DFT results

r2SCAN run on monoclinic LiBGeS4 (C2) finished: E − E(I-4 order, 100% unlike pairs) = 146.8 meV per atom